{"formula": "trigonal CoHg5O6", "sg": "P3m1", "xc": "HSEsol", "largest single-site spin moment (m_max) [μB]": 2.666}
{"formula": "rhombohedral ordered HgSe0.25Te0.75", "sg": "R3m", "xc": "PBEsol", "density ρ [g/cm³]": 7.906, "mean nearest-neighbour distance [angstrom]": 2.760, "lattice parameter a [angstrom]": 4.548, "c lattice constant [angstrom]": 44.47, "average Hg-site bond length (4 nearest neighbors) [angstrom]": 2.784}
{"formula": "NiO", "sg": "R-3m", "xc": "AM05+U", "largest single-site spin moment (m_max) [μB]": 1.669, "experiment": "ordered moment = 2 μB (rhombohedral, for Ni, neutron diffraction)"}
{"formula": "cubic NbWMoNi", "sg": "F-43m", "xc": "PBE", "cell volume per atom [Å³ per atom]": 15.3}
{"formula": "tetragonal ordered Zr0.5Ti0.5O2", "sg": "I-4m2", "case": "-2.4% uniaxial strain along [110]", "xc": "PET-OMAD-S (machine-learned potential)", "strain energy E_s [meV atom⁻¹]": 2.965, "σ (uniaxial, tension positive) [GPa]": -3.073}
{"formula": "rhombohedral ordered Si0.5Ge0.5", "sg": "R3m", "xc": "r2SCAN", "cell volume per atom [Å³ per atom]": 21.4}
{"formula": "orthorhombic ordered Ge0.125Si0.875", "sg": "Amm2", "case": "-1% biaxial strain in the (100) plane", "xc": "PBEsol", "distance from silicon to the furthest atom in its first coordination sphere [angstrom]": 2.381}
{"formula": "hexagonal ThRu3Si2", "sg": "P6/mmm", "case": "+3% biaxial strain in the (11-20) plane", "xc": "PBEsol", "density of states N(E) averaged over approximately E_F ± 0.2 eV [states/eV per atom]": 0.760, "strain energy E_s [meV atom⁻¹]": 31.11, "average in-plane stress (σ_xx + σ_yy)/2 (tensile > 0) [GPa]": 9.499}
{"formula": "NaGdGa6", "sg": "P4/mmm", "xc": "MACE-MPA-0 (machine-learned potential)", "G_H [GPa]": 25.22, "Hill-averaged Young's modulus [GPa]": 63.88, "C11 [GPa]": 76.82, "C12 [GPa]": 31.75, "C13 [GPa]": 31.17, "C33 [GPa]": 68.97}
{"formula": "Zr2Si", "sg": "I4/mcm", "case": "+4.5% biaxial strain in the (001) plane, other dimensions held", "xc": "PBEsol", "mean nearest-neighbour distance [angstrom]": 2.809, "minimum first-shell distance around Zr [angstrom]": 2.898, "distance from zirconium to the furthest atom in its first coordination sphere [angstrom]": 3.651}
{"formula": "monoclinic ordered Mg2Ge0.5Sn0.5O4", "sg": "P2/m", "xc": "PBEsol", "average Ge-site bond length (6 nearest neighbors) [angstrom]": 1.937}
{"formula": "orthorhombic WZrGe2Si2", "sg": "Amm2", "xc": "r2SCAN", "cell volume per atom [Å³ per atom]": 15.6}